Calculated properties

At the PBEsol level, Al3As2Sb (#156) (+0.75% strain applied along the [0001] axis) shows a minimum optical phonon frequency ω_min at the Γ point (imaginary modes negative) of 50.88 cm^-1. At the rev-vdW-DF2 level, Ge2Sc2Te5 (#164) (P-3m1 ordering, 0% unlike pairs) shows a formation energy per atom of -0.62 eV atom⁻¹.